Computed values

At the r2SCAN+rVV10 level, the intermetallic RuIr(001) surface in Pmma (9.4 Å film) shows an electronic DOS in a window of about ±0.2 eV centered on the Fermi energy of 1.471 states/eV per atom.
According to HSEsol, the CaVAs2O8(100) surface in C2/m (8.0 Å film) has a magnetization M of 0.08 μB per atom.
According to PET-OMat-S (machine-learned potential), intermetallic LaScCuNi3 in P3m1 has a volume of 17.2 A^3/atom.
According to r2SCAN+D3(BJ), a carbon-for-nitrogen substitution (site 2 of 3) in hafnium zirconium titanium nitride Hf3Zr2TiN6 in P-3m1 (1 in 24) has an electronic DOS in a window of about ±0.4 eV centered on the Fermi energy of 0.316 states/eV per atom.
According to DD-r2SCANH, neutral magnesium on the calcium site (site 2 of 2) in calcium magnesium hydride Ca4Mg3H14 in P31m (63-atom cell) has a calculated width of the largest electronic gap close to E_F of 5.215 eV and a calculated HOMO-LUMO gap of 5.215 eV.
According to DFT-HSE06, an oxygen-for-nitrogen substitution (site 1 of 6) in yttrium scandium indium nitride YSc3In2N6 in P3m1 (1 in 24) has a calculated HOMO-LUMO gap of 0.000 eV.
At the HISS level, a neutral S-on-Se antisite (site 5 of 5) in Nb2W2S3Se5 in Pm (24-atom cell) shows an electronic DOS in a window of about ±0.4 eV centered on the Fermi energy of 0.279 states/eV per atom.
According to DFT-PBEsol, Na substituting for Pt (site 3 of 3) in Pt3Al in P4/mbm (4.17% Na) has an electronic DOS in a window of about ±0.4 eV centered on the Fermi energy of 0.488 states/eV per atom.